DFT results

BaPtAs2 (010) (space group Cmcm) (slab: large) was studied in r2SCAN meta-GGA, where its adsorption energy of S by r2SCAN equals -0.30 eV. La4Ir2I3 (0001) (space group P-3m1) was studied in r2SCAN+rVV10, where its surface energy equals 0.12 J/m². Hf3ZrN4 (10-10) (space group P63/mmc) was studied in DFT (PBEsol), where its surface energy equals 2.13 J/m². Ba3La8EuF32 (space group P1) was studied in PBE0, where its volume equals 14.7 Å³ per atom.